- NiAgIn4 (P4/mmm): rMS-RPBEl average DOS within approximately ±0.2 eV of the Fermi level 0.363 states/eV per atom